{"formula": "NaSr₂YSe₄", "sg": "P2/m, #10", "xc": "r2SCAN+rVV10", "electron mass (along b) [m_e]": 0.29, "electron mass (along [101]) [m_e]": 0.34, "electron mass (along [10−1]) [m_e]": 3.6}
{"formula": "RbGaGeSe3", "sg": "Cmcm", "xc": "r2SCAN+rVV10", "electron mass (along c) [m_e]": 0.079, "electron mass (along a) [m_e]": 0.34, "electron mass (along b) [m_e]": 12}
{"formula": "SrCo(PO₄)₂", "sg": "C2/m, #12", "xc": "r2SCAN+U", "electron mass (along b) [m_e]": 2.6, "electron mass (along a) [m_e]": 7.5}
{"formula": "Ba2B5O9(OH)", "sg": "P21/c", "xc": "r²SCAN", "electron mass (along b) [m_e]": 0.60, "electron mass (at 8° from the normal to the ab plane) [m_e]": 0.76, "electron mass (at 8° from a) [m_e]": 0.98}
{"formula": "Ca₆N₃ICl₂", "sg": "P-3m1, #164", "xc": "r²SCAN", "electron mass (in the ab plane) [m_e]": 0.60, "electron mass (along c) [m_e]": 0.70}
{"formula": "TlFe2Se2", "sg": "Cmcm", "xc": "r²SCAN", "electron mass (along c) [m_e]": 1.6, "electron mass (along b) [m_e]": 3.0, "electron mass (along a) [m_e]": 3.6}
{"formula": "AuTcBr₆", "sg": "C2/m, #12", "xc": "r2SCAN+rVV10", "electron mass (along c) [m_e]": 0.75, "electron mass (along b) [m_e]": 2.1}
{"formula": "TlAgNpS₃", "sg": "Cmcm, #63", "xc": "r²SCAN", "electron mass (along c) [m_e]": 2.5, "electron mass (along a) [m_e]": 4.3, "electron mass (along b) [m_e]": 7.6}
{"formula": "Cs₂SrZn₂Se₄", "sg": "C2/m, #12", "xc": "r2SCAN+rVV10", "electron mass (along b) [m_e]": 0.21, "electron mass (at 9° from the normal to the bc plane) [m_e]": 0.30, "electron mass (at 9° from c) [m_e]": 0.31}
{"formula": "Na₃BiO(OH)₄·2H₂O", "sg": "P-1, #2", "xc": "r2SCAN+rVV10", "electron mass (at 17° from [1−10]) [m_e]": 1.2, "electron mass (at 21° from c) [m_e]": 2.0, "electron mass (at 25° from the normal to the ac plane) [m_e]": 3.2}
{"formula": "Cs₂PbNp₃S₈", "sg": "R3m, #160", "xc": "r2SCAN+rVV10", "electron mass (in the ab plane) [m_e]": 17, "electron mass (along c) [m_e]": 23}
{"formula": "C₁₅H₁₄Br₂N₂O₃", "sg": "P-1, #2", "xc": "r2SCAN+rVV10", "electron mass (at 4° from c) [m_e]": 1.8, "electron mass (at 9° from [1−10]) [m_e]": 24, "electron mass (at 13° from [110]) [m_e]": 40}
{"formula": "AlGePo", "sg": "R-3m, #166", "xc": "r2SCAN+rVV10", "electron mass (in the ab plane) [m_e]": 0.055, "electron mass (along c) [m_e]": 0.13}
{"formula": "KLiHfCl₆", "sg": "P-31c, #163", "xc": "r2SCAN+rVV10", "electron mass (in the ab plane) [m_e]": 18, "electron mass (along c) [m_e]": 15}
{"formula": "SrRhSbO₆", "sg": "P312, #149", "xc": "r²SCAN", "electron mass (in the ab plane) [m_e]": 22}
{"formula": "C13H12N4O3S", "sg": "P21/m", "xc": "r2SCAN+rVV10", "electron mass (along b) [m_e]": 14, "electron mass (along a) [m_e]": 17}
{"formula": "Na3LaNd2Te6", "sg": "C2/m", "xc": "r2SCAN+rVV10", "electron mass (at 2° from the normal to the ab plane) [m_e]": 0.55, "electron mass (across that direction) [m_e]": 0.43}
{"formula": "AgScUSe4", "sg": "Imma", "xc": "r2SCAN+rVV10", "electron mass (along c) [m_e]": 3.8, "electron mass (along b) [m_e]": 5.5, "electron mass (along a) [m_e]": 7.2}
{"formula": "ordered SrZr₀.₂Ti₀.₈O₃", "sg": "P4/mmm, #123", "xc": "r²SCAN", "electron mass (in the ab plane) [m_e]": 0.47}
{"formula": "Na₂PdS₈O₂₆", "sg": "P2₁/c, #14", "xc": "r²SCAN", "electron mass (along b) [m_e]": 26, "electron mass (at 23° from [101]) [m_e]": 37}
{"formula": "TiSn(PO4)2", "sg": "P21/m", "xc": "r2SCAN+rVV10", "electron mass (along b) [m_e]": 6.1, "electron mass (at 4° from a) [m_e]": 7.4, "electron mass (at 4° from the normal to the ab plane) [m_e]": 35}
{"formula": "ordered Cs₀.₅Rb₀.₅NO₃", "sg": "C2/c, #15", "xc": "r²SCAN", "electron mass (at 4° from [101]) [m_e]": 1.8, "electron mass (along b) [m_e]": 2.1, "electron mass (at 8° from [10−1]) [m_e]": 4.5}
{"formula": "Li₂PdRhF₈", "sg": "Cmmm, #65", "xc": "r²SCAN", "electron mass (along a) [m_e]": 0.77, "electron mass (along c) [m_e]": 2.9, "electron mass (along b) [m_e]": 36}
{"formula": "LiInGa₂F₈", "sg": "P-3, #147", "xc": "r²SCAN", "electron mass (in the ab plane) [m_e]": 0.81, "electron mass (along c) [m_e]": 0.56}
{"formula": "GeSb₂Se₄", "sg": "R3m, #160", "xc": "r2SCAN+rVV10", "electron mass (in the ab plane) [m_e]": 0.33, "electron mass (along c) [m_e]": 0.79}
{"formula": "KSn2MoF8", "sg": "P-1", "xc": "r2SCAN+U", "electron mass (at 7° from the normal to the ab plane) [m_e]": 0.40, "electron mass (at 12° from a) [m_e]": 2.5, "electron mass (at 11° from the normal to the ac plane) [m_e]": 2.7}
{"formula": "PbSc₂S₄", "sg": "Pnma, #62", "xc": "r²SCAN", "electron mass (along b) [m_e]": 0.81, "electron mass (along a) [m_e]": 0.86, "electron mass (along c) [m_e]": 1.7}
{"formula": "AcBiV2O8", "sg": "I-4m2", "xc": "r²SCAN", "electron mass (in the ab plane) [m_e]": 3.9, "electron mass (along c) [m_e]": 0.79}
{"formula": "C4H4CdN4O6", "sg": "P21/c", "xc": "r2SCAN+rVV10", "electron mass (along b) [m_e]": 1.7, "electron mass (along c) [m_e]": 6.5}
{"formula": "LiAgTeCl₆", "sg": "P-31c, #163", "xc": "r2SCAN+rVV10", "electron mass (in the ab plane) [m_e]": 1.8, "electron mass (along c) [m_e]": 0.67}
{"formula": "CaMgBiI", "sg": "R-3m, #166", "xc": "r2SCAN+rVV10", "electron mass (in the ab plane) [m_e]": 0.27, "electron mass (along c) [m_e]": 2.4}
{"formula": "Ag₃Sb₂F₁₈", "sg": "P2₁/c, #14", "xc": "r2SCAN+rVV10", "electron mass (along b) [m_e]": 9.1, "electron mass (along c) [m_e]": 14}